DFT results

scalar-relativistic MP2 gives a two-atom system of uncharged Si and Sn in free space (head-on approach along the lowest potential curve found, at the stated c.m. energy) (remark: not checked against measurements) a distance of closest approach r0 at E = 1 eV of 1.818 Å, a distance of closest approach r0 at E = 3 eV of 1.723 Å, a distance of closest approach r0 at E = 10 eV of 1.540 Å, a distance of closest approach r0 at E = 30 eV of 1.302 Å, a distance of closest approach r0 at E = 100 eV of 1.020 Å and a distance of closest approach r0 at E = 300 eV of 0.791 Å.